m-hafnium oxide, silicon–silicon complex (Si<sub>Hf</sub>–Si<sub>Hf</sub>), total magnetic moment 1 μB for q = -1 and 0 μB for q = -2 | DD-r2SCAN (remark: one charge is never the lowest (negative U); the host also self-traps holes; such values missed their lab check) | vertical emission energy for radiative capture of a hole by the defect in charge state -2: 4.04 eV
ordered Hf<sub>0.5</sub>Zr<sub>0.5</sub>O<sub>2</sub> (Pc, no. 7), hydrogen–tungsten complex (H<sub>i</sub>–W<sub>Hf</sub>), overall spin moment 2 μB when the defect charge is -1, 1 μB when it is -2, metastable arrangement when it is -1 | HSE (remark: the host also self-traps holes; such energies were too low in their lab check) | vertical emission energy for radiative capture of a hole by the defect in charge state -2: 3.33 eV